DFT results

We ran r²SCAN+U with independent particles and r²SCAN+U's gap, where absorption reaches 1 per μm on O'3-sodium nickel dioxide in C2/m (gap: own, wavelength: 589, thickness: 500) (remark: by direct transitions alone, 0.33 eV above the indirect gap) and found that its photon energy at which absorption reaches 1 per μm is 1.06 eV.

When MgZn2Te3 in Cc (gap: HSE06, wavelength: 365, thickness: 500) is calculated with r²SCAN with independent particles and HSE06's gap, where absorption reaches 1 per μm, the photon energy at which absorption reaches 1 per μm is 2.52 eV.